Computed values

When an O atom (bonded to 2 Ga and 1 Zn; 2.76 Å from the defect) at an O vacancy (charge +2; the missing O was bonded to 1 In and 2 Ga; nearest metals Ga at 2.4 Å, In at 2.5 Å, Ga at 2.9 Å, Ga at 2.9 Å and Ga at 3.3 Å) in amorphous In-Ga-Zn oxide (In:Ga:Zn = 1:4:1) is calculated with r²SCAN (remark: such values missed their lab check; a learned potential made the glass; the sign means little, as η is near 1), the ¹⁷O quadrupole coupling C_Q (eQV_zz/h) is -4.79 MHz and the quadrupole asymmetry parameter η is 0.90. We ran r²SCAN on an O atom (bonded to 4 In and 1 Zn; 2.87 Å from the defect) at interstitial H (charge -1; as H on metal; nearest metals In at 1.9 Å, In at 1.9 Å, Zn at 2.8 Å, Zn at 2.9 Å and In at 3.1 Å) in amorphous In-Zn oxide (In:Zn = 5:1) (remark: such values missed their lab check; a learned potential made the glass; usually not the lowest form at this charge; includes a lasting rearrangement of the glass) and found that its ¹⁷O quadrupole coupling C_Q (eQV_zz/h) is 1.64 MHz and its quadrupole asymmetry parameter η is 0.87. When an O atom (bonded to 3 In at 2.06 to 2.13 Å) in InGaZnO4 (amorphous, quench rate = 270 K/ps) (sample 2, generated by quenching, no defect introduced) is calculated with HSE06 on r²SCAN geometries (remark: such values missed their lab check; a learned potential made the glass), the ¹⁷O quadrupole coupling C_Q (eQV_zz/h) is 3.77 MHz. When an O atom (bonded to 3 In and 1 Ga; 3.33 Å from the defect) at an O vacancy (charge +2; the missing O was bonded to 3 In and 1 Ga; nearest metals Ga at 1.9 Å, In at 2.3 Å, In at 2.5 Å, In at 2.5 Å and In at 3.4 Å) in a-In-Ga-O (cation ratio In:Ga = 3:1) is calculated with r²SCAN (remark: such values missed their lab check; a learned potential made the glass; includes a lasting rearrangement of the glass), the ¹⁷O quadrupole coupling C_Q (eQV_zz/h) is 2.38 MHz and the quadrupole asymmetry parameter η is 0.75. When an O atom (bonded to 1 In and 2 Ga at 1.80 to 2.06 Å) in a-In-Ga-O (cation ratio In:Ga = 1:1) (sample 4, generated by quenching, no defect introduced) is calculated with r²SCAN with semicore states (remark: such values missed their lab check; a learned potential made the glass), the ¹⁷O quadrupole coupling C_Q (eQV_zz/h) is 5.12 MHz. We ran LAK on r²SCAN geometries on an O atom (bonded to 3 In; to 4 In without the defect; 3.90 Å from the defect) at an O vacancy (charge +2; the missing O was bonded to 4 In; nearest metals In at 2.1 Å, In at 2.2 Å, In at 2.3 Å, In at 2.7 Å and In at 3.5 Å) in amorphous In2O3 (remark: such values missed their lab check; a learned potential made the glass; the structure isn't a minimum in HSE06; includes a lasting rearrangement of the glass) and found that its ¹⁷O quadrupole coupling C_Q (eQV_zz/h) is -1.91 MHz. We ran HSE06 on r²SCAN geometries on an O atom (bonded to 2 In and 2 Ga at 1.92 to 2.19 Å) in amorphous In-Ga-Zn oxide (In:Ga:Zn = 2:1:1) (defect-free, quenched sample 2) (remark: such values missed their lab check; a learned potential made the glass) and found that its ¹⁷O quadrupole coupling C_Q (eQV_zz/h) is -2.54 MHz. When an O atom (bonded to 1 In and 3 Zn; 3.00 Å from the defect) at an O vacancy holding one H (charge +1; as H on metal; the missing O was bonded to 4 Zn; nearest metals Zn at 1.9 Å, Zn at 2.1 Å, Zn at 2.4 Å, Zn at 2.8 Å and Zn at 2.9 Å) in a-In–Ga–Zn–O with cation ratio In:Ga:Zn = 1:1:4 is calculated with LAK on r²SCAN geometries (remark: such values missed their lab check; a learned potential made the glass), the ¹⁷O quadrupole coupling C_Q (eQV_zz/h) is -3.12 MHz. When an O atom (bonded to 1 In, 1 Ga and 2 Zn at 1.87 to 2.21 Å) in amorphous In-Ga-Zn oxide (In:Ga:Zn = 1:3:2) (defect-free, quenched sample 4) is calculated with r²SCAN (remark: such values missed their lab check; a learned potential made the glass), the ¹⁷O quadrupole coupling C_Q (eQV_zz/h) is 2.57 MHz and the quadrupole asymmetry parameter η is 0.78. When an O atom (bonded to 1 In and 2 Zn; 3.55 Å from the defect) at an O vacancy (charge +2; the missing O was bonded to 2 In and 2 Zn; nearest metals In at 2.4 Å, Zn at 2.7 Å, In at 2.8 Å, Zn at 3.2 Å and In at 3.6 Å) in a-In–Ga–Zn–O with cation ratio In:Ga:Zn = 2:1:2 is calculated with HSE06 on r²SCAN geometries (remark: such values missed their lab check; a learned potential made the glass; includes a lasting rearrangement of the glass), the ¹⁷O quadrupole coupling C_Q (eQV_zz/h) is 4.52 MHz. We ran HSE06 on r²SCAN geometries on an O atom (bonded to 1 In and 3 Zn; 3.83 Å from the defect) at an O vacancy (charge 0; the missing O was bonded to 2 In and 1 Ga; nearest metals In at 2.0 Å, In at 2.4 Å, Ga at 2.6 Å, Zn at 3.1 Å and In at 3.8 Å) in a-In–Ga–Zn–O with cation ratio In:Ga:Zn = 1:1:2 (remark: such values missed their lab check; a learned potential made the glass) and found that its ¹⁷O quadrupole coupling C_Q (eQV_zz/h) is -1.54 MHz. When an O atom (bonded to 1 In, 1 Ga and 1 Zn at 1.82 to 2.08 Å) in a-In–Ga–Zn–O with cation ratio In:Ga:Zn = 3:1:2 (sample 3, generated by quenching, no defect introduced) is calculated with HSE06 on r²SCAN geometries (remark: such values missed their lab check; a learned potential made the glass), the ¹⁷O quadrupole coupling C_Q (eQV_zz/h) is 5.11 MHz. We ran r²SCAN on an O atom (bonded to 3 In and 1 Ga at 1.98 to 2.58 Å) in a-In–Ga–Zn–O with cation ratio In:Ga:Zn = 10:1:1 (sample 3, generated by quenching, no defect introduced) (remark: such values missed their lab check; a learned potential made the glass; the sign means little, as η is near 1) and found that its ¹⁷O quadrupole coupling C_Q (eQV_zz/h) is 3.20 MHz and its quadrupole asymmetry parameter η is 0.96. We ran LAK on r²SCAN geometries on an O atom (bonded to 2 In and 1 Ga; to 2 In, 1 Ga and 1 Zn without the defect; 2.77 Å from the defect) at an O vacancy holding one H (charge -1; as H on metal; the missing O was bonded to 1 In, 1 Ga and 2 Zn; nearest metals Ga at 1.7 Å, Zn at 2.1 Å, In at 2.5 Å, Zn at 2.9 Å and Zn at 3.5 Å) in a-In–Ga–Zn–O with cation ratio In:Ga:Zn = 4:2:3 (remark: such values missed their lab check; a learned potential made the glass; it may ionize in a larger cell; metals trap two of the electrons, and in HSE06 such forms are almost never as stable as charge +1) and found that its ¹⁷O quadrupole coupling C_Q (eQV_zz/h) is 5.08 MHz. We ran r²SCAN on an O atom (bonded to 3 In; 1.58 Å from the defect) at interstitial H (charge +1; as a hydroxyl; nearest metals Ga at 2.4 Å, In at 2.6 Å, In at 2.9 Å, In at 2.9 Å and In at 3.1 Å) in a-In–Ga–Zn–O with cation ratio In:Ga:Zn = 3:2:1 (remark: such values missed their lab check; a learned potential made the glass; includes a lasting rearrangement of the glass) and found that its ¹⁷O quadrupole coupling C_Q (eQV_zz/h) is 2.76 MHz and its quadrupole asymmetry parameter η is 0.03. When an O atom (bonded to 3 In and 1 Zn; 3.69 Å from the defect) at an O vacancy (charge 0; the missing O was bonded to 2 In and 1 Zn; nearest metals Zn at 1.7 Å, In at 1.7 Å, In at 2.1 Å, In at 3.2 Å and In at 3.4 Å) in a-In-Zn-O (cation ratio In:Zn = 1:1) is calculated with LAK on r²SCAN geometries (remark: such values missed their lab check; a learned potential made the glass; the sign means little, as η is near 1), the ¹⁷O quadrupole coupling C_Q (eQV_zz/h) is -1.91 MHz. When an O atom (bonded to 1 In and 2 Ga at 1.81 to 2.09 Å) in a-In–Ga–Zn–O with cation ratio In:Ga:Zn = 2:2:1 (sample 2, generated by quenching, no defect introduced) is calculated with r²SCAN (remark: such values missed their lab check; a learned potential made the glass), the ¹⁷O quadrupole coupling C_Q (eQV_zz/h) is 5.12 MHz and the quadrupole asymmetry parameter η is 0.75. When an O atom (bonded to 2 In and 2 Zn; 2.82 Å from the defect) at an O vacancy (charge +2; the missing O was bonded to 2 In and 2 Zn; nearest metals Zn at 1.8 Å, Zn at 2.4 Å, In at 2.6 Å, Zn at 2.6 Å and In at 2.7 Å) in a-In-Zn-O (cation ratio In:Zn = 1:3) is calculated with r²SCAN (remark: such values missed their lab check; a learned potential made the glass), the ¹⁷O quadrupole coupling C_Q (eQV_zz/h) is 5.05 MHz and the quadrupole asymmetry parameter η is 0.16. When an O atom (bonded to 4 In at 2.13 to 2.28 Å) (the higher in coupling of 2 such) in amorphous In-Ga-Zn oxide (In:Ga:Zn = 4:1:1) (defect-free, quenched sample 2) is calculated with r²SCAN with semicore states (remark: such values missed their lab check; a learned potential made the glass), the ¹⁷O quadrupole coupling C_Q (eQV_zz/h) is 1.46 MHz. We ran LAK on r²SCAN geometries on an O atom (bonded to 3 In and 1 Zn at 2.01 to 2.44 Å) in a-In–Ga–Zn–O with cation ratio In:Ga:Zn = 5:1:3 (sample 3, generated by quenching, no defect introduced) (remark: such values missed their lab check; a learned potential made the glass) and found that its ¹⁷O quadrupole coupling C_Q (eQV_zz/h) is -2.48 MHz. When an O atom (bonded to 2 Ga and 1 Zn; 2.82 Å from the defect) at an O vacancy (charge +2; the missing O was bonded to 1 Ga and 2 Zn; nearest metals Ga at 2.3 Å, Zn at 2.9 Å, Ga at 2.9 Å, Zn at 2.9 Å and Ga at 3.3 Å) in a-Ga-Zn-O (cation ratio Ga:Zn = 5:1) is calculated with r²SCAN (remark: such values missed their lab check; a learned potential made the glass; the sign means little, as η is near 1), the ¹⁷O quadrupole coupling C_Q (eQV_zz/h) is 4.66 MHz and the quadrupole asymmetry parameter η is 0.93. When an O atom (bonded to 2 In and 2 Ga at 1.85 to 2.31 Å) in a-In–Ga–Zn–O with cation ratio In:Ga:Zn = 2:3:1 (sample 1, generated by quenching, no defect introduced) is calculated with LAK on r²SCAN geometries (remark: such values missed their lab check; a learned potential made the glass), the ¹⁷O quadrupole coupling C_Q (eQV_zz/h) is -2.27 MHz. When an O atom (bonded to 1 In and 3 Ga; 3.91 Å from the defect) at an O vacancy holding two H (charge 0; as two H on metals; the missing O was bonded to 1 In, 2 Ga and 1 Zn; nearest metals Zn at 1.9 Å, Ga at 2.0 Å, In at 2.2 Å, Ga at 3.0 Å and Ga at 3.2 Å) in a-In–Ga–Zn–O with cation ratio In:Ga:Zn = 1:2:1 is calculated with r²SCAN (remark: such values missed their lab check; a learned potential made the glass; includes a lasting rearrangement of the glass), the ¹⁷O quadrupole coupling C_Q (eQV_zz/h) is 4.33 MHz and the quadrupole asymmetry parameter η is 0.09. When an O atom (bonded to 2 In and 2 Zn; 3.01 Å from the defect) at an O vacancy (charge +2; the missing O was bonded to 4 In; nearest metals In at 2.1 Å, In at 2.2 Å, In at 2.4 Å, In at 2.8 Å and Zn at 3.0 Å) in a-In-Zn-O (cation ratio In:Zn = 1:2) is calculated with HSE06 on r²SCAN geometries (remark: such values missed their lab check; a learned potential made the glass; includes a lasting rearrangement of the glass), the ¹⁷O quadrupole coupling C_Q (eQV_zz/h) is 2.20 MHz.